Q: What does MACE-MPA-0+D3(BJ) (machine-learned potential) give for a gold dopant on a zinc site (Au_Zn) in BaLa₂ZnO₅ in I4/mcm (1 in every 4 substituted)?
A: The substitution energy is 3.64 eV.

Q: What does HISS+SOC give for the ZrO₂(110) surface in C2/m (9.0 Å thin film)?
A: The calculated band gap is 6.62 eV.
When bulk ZrO2 (phase not stated) is measured, the band gap is 5.8 eV.

Task: estimate the HSE result for a zirconium dopant on a zinc site (Zr_Zn) in wurtzite ZnSe in P6₃mc (1 in every 24 substituted) (remark: doubtful).
Answer: net spin moment of the cell 2 μB

Task: estimate the r²SCAN result for a neutral H interstitial in SrAuZnGa2 in I-4m2 (25-atom cell).
Answer: largest shift of a host atom 0.237 Å

Task: estimate the TM result for a lead dopant on a gallium site (Pb_Ga) (site 1 of 8) in Ga₈TeSe₄S₃ in P3m1 (1 in every 24 substituted) (remark: doubtful).
Answer: calculated widest gap near the Fermi level 0.571 eV

Q: What does HSE give for a neutral tellurium vacancy (V_Te) (next to 3 Pb) in a sheet of PbZnTe₂ (36-atom cell, chemical potentials of the pure elements) (remark: doubtful: it includes the strain energy of another functional's geometry)?
A: The defect formation energy is 1.98 eV.

Q: What does DD-r2SCANH give for BaSiP2O8 in C2/m?
A: The calculated widest gap near the Fermi level is 9.575 eV and the calculated gap between filled and empty levels is 9.575 eV.

Q: What does HSE give for Na₂TlBiI₆ in R3?
A: The calculated widest gap near the Fermi level is 2.833 eV and the calculated gap between filled and empty levels is 2.833 eV.

Task: estimate the GGA-PBEsol result for MnFe₃Co₂Ni₄ in Pmm2 (remark: doubtful).
Answer: net moment 1.03 μB per atom

Q: What does r²SCAN give for the MoCr(111) surface in Fd3̄m (13.8 Å thin film)?
A: The surface energy is 3.20 J/m².

Task: estimate the r²SCAN result for a neutral calcium-on-tin antisite defect (Ca_Sn) (5-fold site) in Ca₂Pt₄AuSn₃ in P4̄m2 (30-atom simulation cell).
Answer: density of states within about 0.4 eV of the Fermi level 0.390 states/eV per atom

Q: What does r²SCAN give for a neutral He interstitial in Hf4SiN3 in P63/mmc (64-atom cell, from the pure elements)?
A: The defect formation energy is 3.00 eV.

Task: estimate the r²SCAN result for the Zn₃S₂Se(110) surface in Cmc2₁ (3.8 Å thin film).
Answer: surface energy 0.37 J/m²

Task: estimate the HSE result for Tl₃Sb₂AsTe₆ in C2/m.
Answer: energy of formation -0.20 eV per atom

Task: estimate the r²SCAN result for a neutral tin-on-scandium antisite defect (Sn_Sc) in YScSn in P4/nmm (24-atom cell, chemical potentials of the pure elements).
Answer: defect formation energy 0.31 eV

Q: What does vdW-DF-C09 give for an atomically thin sheet of Hf₂ZrSnS₈ in Pm (2-layer-thick film)?
A: The electron affinity is 5.84 eV.

Q: What does r²SCAN give for Sr2ZnNP in P21/m?
A: The energy of formation is -0.97 eV per atom.

Q: What does r²SCAN give for In₂BiSb₃ in P6̄m2?
A: The volume is 28.8 Å³ per atom.

Task: estimate the PET-OMat-S (machine-learned potential) result for the ZrNbNiSi₂(100) surface in C2/m (8.7 Å thin film).
Answer: surface energy 2.35 J/m²

Task: estimate the HSE result for Mg₃Rh₂Zn₄ in C2/m.
Answer: calculated band gap 0.00 eV

Task: estimate the PBEsol+DMFT result for Rh₇Ni in Fm3̄m.
Answer: largest lasting moment of a d shell in the paramagnet 0.336 μB and largest instantaneous moment of a d shell 1.333 μB

Q: What does HSE give for a tin dopant on a scandium site (Sn_Sc) (site 2 of 3) in ordered Sc₀.₇₅In₀.₂₅N in Pmmn (1 in every 12 substituted)?
A: The calculated widest gap near the Fermi level is 1.531 eV and the calculated gap between filled and empty levels is 0.000 eV.

Q: What does TASK give for the CuNiO₂(100) surface in C2/m (9.7 Å thin film)?
A: The net moment is 0.68 μB per atom.

Q: What does HSE give for the Au₂AgCuIn(112̄0) surface in R3m (5.9 Å thin film) (remark: doubtful)?
A: The density of states within about 0.2 eV of the Fermi level is 0.236 states/eV per atom.

Q: What does HSE give for In₅Ga₂P₆As in Cm?
A: The calculated widest gap near the Fermi level is 1.497 eV and the calculated gap between filled and empty levels is 1.497 eV.

Task: estimate the r²SCAN result for the (10-10) surface of LaRh2 in P63/mmc (4.6 Å film).
Answer: work function 2.59 eV

Q: What does rev-vdW-DF2 give for the (010) surface of AuGaS2 in Cc (16.8 Å film)?
A: The ionization potential is 5.88 eV.

Q: What does r²SCAN give for the FePt₃Ni₄(010) surface in Immm (9.4 Å thin film)?
A: The work function is 5.11 eV.

Q: What does HSE give for the YRh₂Ga₂(100) surface in P4/nmm (8.4 Å thin film)?
A: The work function is 3.90 eV.

Q: What does PET-OMat-S (machine-learned potential) give for a neutral S vacancy (next to 4 Cd) in MgCd2S3 in P3m1 (24-atom cell, from the pure elements)?
A: The defect formation energy is 2.72 eV.

Q: What does HSE give for a slab model of the (112̄0) surface of RbNaTlBi (approximately 11 Å thick, indexed in the ordered unit cell, with K on the outermost Na sites)?
A: The calculated band gap is 0.95 eV.

Q: What does GGA-PBEsol give for the Ga₂Al₂NP₃(112̄0) surface in P3m1 (3.7 Å thin film)?
A: The ionization potential is 5.87 eV.